Calculated properties

r2SCAN+U+rVV10 gives triclinic TcCu8Tl23Br48 (P-1) a shear modulus of 8 GPa and a tensile modulus of 23 GPa.
r2SCAN meta-GGA predicts that orthorhombic VScO4 (Cmcm) has a ΔE vs. competing phases of 13 meV per atom.